DFT results

Calculations on V4TiTaHf2Ge4 in Amm2 with r2SCAN yield an energy of mixing ΔE_mix (reference states: HfTiV2Ge2 and HfTaV2Ge2, both in space group Cmcm) of -10.50 meV atom⁻¹.